DFT results

PBEsol predicts that high-temperature barium metasilicate (under an applied pressure of 1.5 GPa) has a volume of 15 Å³/atom.